Within HSE06 on r2SCAN geometries, an H atom (neighbours Ga at 1.54 Å (which has 3 O), Ga at 1.93 Å (4 O); nearest O at 2.38 and 2.50 Å) at an O vacancy with one H 2.9 Å away (charge 0; as H on metal; the missing O was bonded to 3 Ga; the metals nearest to the vacant site are Ga at 1.4 Å, Ga at 1.8 Å, Ga at 2.6 Å, Ga at 3.4 Å and Ga at 3.5 Å) in amorphous Ga2O3 (remark: not checked against measurements; a learned potential made the glass; this form is never the stable one in HSE06) is found to have an isotropic hyperfine coupling a_iso(¹H) of 2.6 MHz, a smallest-magnitude principal value of the ¹H hyperfine tensor of 0.9 MHz, an intermediate-magnitude principal value of the ¹H hyperfine tensor of 1.3 MHz and a ¹H hyperfine interaction along the principal axis of strongest coupling of 5.6 MHz.